First-principles data

Calculations on Be<sub>Si</sub> in silicon (Si) (charge -1, spin 1/2, about C3v symmetry, nucleus: Si with 1 Be at 2.20 Å and 3 Si at 2.35 to 2.37 Å, 3.65 Å from the atom with the most spin, mean of 3 alike) with r2SCAN on HSE06 geometries (remark: probably depends on the cell's size; the isotropic part lacks core polarization) yield a ²⁹Si isotropic hf coupling (A<sub>xx</sub> + A<sub>yy</sub> + A<sub>zz</sub>)/3 of -7.23 MHz and an anisotropic part b of the silicon-29 hyperfine interaction (where A∥ = a + 2b) of -2.82 MHz.